DFT results

aqueous-phase reaction between HF and SiH(OH)$_{2}$(GeH$_{3}$) forming SiF(OH)$_{2}$(GeH$_{3}$) and H$_{2}$, 1 M in pure H2O, no dissociation, no explicit solvent waters | ωB97M-V/SMD//B3LYP-D4 (remark: checked against only a few measurements; the continuum hydrates HF too weakly) | Gibbs free energy change for the reaction at 25 °C -126.3 kJ/mol | reaction electronic energy -122.1 kJ/mol
pair of neutral Ti and Os atoms in vacuum, lowest electronic state found, classical scattering, repulsive part of the potential, vs. center-of-mass energy | scalar-relativistic ωB97M-V (remark: not checked against measurements) | diffusion cross section at 100 eV 3.89 Å² | diffusion cross section at 300 eV 2.60 Å² | diffusion cross section at 1000 eV 1.51 Å² | diffusion cross section at 3000 eV 0.815 Å²
aqueous cleavage of the Si-Si bond of SiH3-SiH3 (a cluster model of silicon) by water (helped by F⁻), explicit solvation by 3 extra waters, 1 molar etchant, direct channel, not via an adduct | DLPNO-CCSD(T)/CBS//B3LYP-D4 plus ωB97M-V/SMD solvation (remark: this method missed its lab check; the change with temperature is unreliable; rough, as its top isn't a saddle) | log10 of the per-bond transition state theory rate in s⁻¹ at 80 °C in 1 M etchant -4.4
reaction 1/2 [RuCl2(CO)3]2(g) + 1/3 B2H6(g) → Ru(s) + 2/3 BCl3(g) + 3 CO(g) + H2(g) | CCSD(T) with measured sublimation enthalpies | enthalpy of reaction at 298 K 1.14 eV